DFT results

[r2SCAN+U] MoAlBa2O6 (C2/m): hole mass (at 5° from [101]) = 4.9 m_e, hole mass (along b) = 13 m_e, hole mass (at 5° from [10−1]) = 42 m_e